DFT results

cubic Al1 Ta1 Ti1 W1 (1 1 0) [F4̄3m, #216] (d_slab = 9.0 Å) was studied in HSE (remark: doubtful: it includes the strain energy of another functional's geometry), where its surface energy equals 2.48 J/m2.

Within r²SCAN, tetragonal Cd1 La2 Ni1 Sb4 [P4̄m2, #115] is found to have a density of states within about 0.4 eV of the Fermi level of 0.449 states/eV per atom.

monoclinic Cd2 Pb2 S7 Sn4 Te1 [Cm, #8] was studied in PET-OMat-S (machine-learned potential), where its shear modulus (Hill average) equals 11.73 GPa, its Young's modulus (Hill average) equals 30.37 GPa, its highest zone-centre vibration of the computed cell equals 241.4 cm⁻¹, its energy of mixing from PbCdSn2Te4 and PbCdSn2S4 in the Imma structure equals -2.374 meV/atom, its Poisson's ratio (Hill average) equals 0.294 and its longitudinal speed of sound in a polycrystal equals 2.672 km/s.

Within MGGAC, monoclinic Al1 Cu2 Ga1 Se2 Te2 [C2, #5] (remark: doubtful) is found to have a mean electron effective mass of 0.20 m_e.

Within HSE, Ga(Cd) (site 2 of 3) in monoclinic Cd3 S5 Zn2 [Cm, #8] (site fraction 1/9) is found to have a calculated widest gap near the Fermi level of 1.980 eV and a calculated gap between filled and empty levels of 0.000 eV.

Within HSE, tetragonal Mo1 Ni8 [I4/mmm, #139] is found to have a density of states within about 0.2 eV of the Fermi level of 0.583 states/eV per atom.

monoclinic In8 S3 Se3 Te2 [Cm, #8] was studied in rVV10, where its lowest optical phonon at the zone centre (negative if imaginary) equals 28.71 cm⁻¹.

N(S) in tetragonal Re1 S1 Se1 [I4̄m2, #119] (site fraction 1/8) was studied in r²SCAN, where its lattice constant a equals 6.819 Å, its lattice constant c equals 9.656 Å, its mean distance from the doped site to its 3 nearest neighbours equals 2.053 Å and its change in volume per atom equals -1.700 %.

A (100)-oriented slab of Pd2 V1 (approx. thickness 12 Å, Pt instead of the outermost Pd) was studied in HSE, where its work function equals 4.73 eV.

Within GGA-PBEsol, a (101̄0)-oriented slab of Bi1 Mg5 (approximately 8 Å in thickness, {11-20}-oriented with respect to the parent hexagonal axes) is found to have a lattice constant a of 5.552 Å, a lattice constant b of 15.99 Å, a mean distance to the nearest neighbour of 3.049 Å and a height between the outermost atoms of 6.615 Å.

Within HSE, triclinic Ba2 Cu2 O3 [P1̄, #2] is found to have a calculated band gap of 3.51 eV.

Within HSE, monoclinic Cd3 Mg1 S2 Se4 Zn2 [Cm, #8] is found to have a density of 4.773 g/cm³, a mean distance to the nearest neighbour of 2.468 Å, a lattice constant a of 21.58 Å, a lattice constant b of 4.143 Å, a lattice constant c of 6.790 Å and a β of the conventional cell of 90.06 °.

Ti(Zr)[0] in monoclinic Hf1 O8 Ti1 Zr2 [C2/m, #12] (relative to the pure elements, supercell of 36 atoms) was studied in vdW-DF3-opt2 (remark: doubtful: it includes the strain energy of another functional's geometry), where its formation energy equals 0.87 eV.

rhombohedral Ca1 La2 O6 Zr1 (112̄0) [R3̄, #148] (d_slab = 11.9 Å) was studied in HSE, where its electron affinity equals 1.41 eV.

Within r²SCAN, a (001)-oriented slab of Ir6 Mg5 Ti1 (roughly 13 Å in thickness, a {110} face of the cubic parent, outermost magnesium substituted with cadmium) is found to have a density of states within about 0.2 eV of the Fermi level of 0.414 states/eV per atom.

rhombohedral Cd2 Hg1 Se5 Zn2 (112̄0) [R3m, #160] (d_slab = 8.3 Å) was studied in r²SCAN+D4 (remark: doubtful: it includes the strain energy of another functional's geometry), where its surface energy equals 0.38 J/m2.

Within HSE, trigonal Ge1 I2 [P3̄m1, #164] is found to have a calculated band gap of 2.60 eV.

Within GGA-PBEsol, cubic Ca2 O6 Sb1 Sc1 [Fm3̄m, #225] is found to have a mean electron effective mass of 0.39 m_e.

Te(As) (site 4 of 4) in monoclinic As4 Ga3 In3 Sb2 [Pm, #6] (site fraction 1/8) was studied in r²SCAN-L (remark: doubtful), where its substitution energy equals 0.29 eV.

Co5Ni4CuAg2 [Cm] was studied in EAM (force field) (remark: doubtful: the cells may differ in a second way, such as a distortion that only some of them made, so their differences needn't come from the stated change), where its energy of mixing from Co5Ni4Cu3 and Co5Ni4Ag3 in the Cm structure equals 27.05 meV/atom.

Au substituting for Pt (site 2 of 2) in VWPt6 [P-6m2] (1 in 18) was studied in r²SCAN, where its density of states within about 0.4 eV of the Fermi level equals 0.716 states/eV per atom.

Au(Ir) (14-fold site) in tetragonal Ir5 P2 Sc2 [P4/mmm, #123] (site fraction 1/20) was studied in r²SCAN+SOC, where its density of states within about 0.4 eV of the Fermi level equals 0.308 states/eV per atom.

A 2D slab of monoclinic Ga4 In2 Se3 Te3 [Cm, #8] (layer number N = 1) was studied in rMS-RPBEl (remark: doubtful), where its electron affinity equals 3.71 eV.

Within LDA, Ir substituting for Co in Mn3Co [Pm-3m] (1 in 8) (remark: doubtful) is found to have a density of states within about 0.4 eV of the Fermi level of 1.358 states/eV per atom.

orthorhombic Al4 Hf1 Ni2 Y1 (0 1 0) [Amm2, #38] (d_slab = 10.1 Å) was studied in PET-OMat-S (machine-learned potential), where its surface energy equals 1.64 J/m2.

Within GGA-PBEsol, cubic Cs2 F6 Ga1 Rb1 (1 1 0) [Fm3̄m, #225] (d_slab = 12.9 Å) is found to have a calculated band gap of 5.34 eV.

Within optB88-vdW, Ge(Pt) in 1T-PtSe₂ (site fraction 1/9) is found to have a density of states within about 0.4 eV of the Fermi level of 0.171 states/eV per atom.

Within LDA, P(Te) (3-fold site) in rhombohedral Mo3 Te4 [R3̄, #148] (site fraction 1/16) is found to have a substitution energy of 0.82 eV.

trigonal Co1 Mo1 Ni1 (112̄0) [P3m1, #156] (d_slab = 5.2 Å) was studied in TM, where its density of states within about 0.2 eV of the Fermi level equals 1.176 states/eV per atom, its spin polarisation near the Fermi level equals -34.81 % and its largest spin moment on one atom equals 1.565 μB.

Within HSE, Fe(Cr) (site 2 of 2) in monoclinic Cl3 Cr1 Rb1 [C2/c, #15] (site fraction 1/8) (remark: not the ground state) is found to have a calculated widest gap near the Fermi level of 3.324 eV, a calculated gap between filled and empty levels of 3.324 eV, a net spin moment of the cell of 32 μB and a largest spin moment on one atom of 3.674 μB.

Within r²SCAN+SOC, Ba2Mn3As2O2 [I4/mmm] (remark: not the ground state) is found to have a density of states within about 0.2 eV of the Fermi level of 0.495 states/eV per atom, a largest spin moment on one atom of 3.607 μB and a largest orbital moment on one atom, in size of 0.018 μB.

Within GGA-PBEsol, Rb2Al2Se3S [P1] is found to have a shear modulus (Hill average) of 7.93 GPa, a Young's modulus (Hill average) of 20.43 GPa, a Poisson's ratio (Hill average) of 0.288, a longitudinal speed of sound in a polycrystal of 2.794 km/s, a transverse speed of sound in a polycrystal of 1.525 km/s and an elastic Debye temperature of 162.8 K.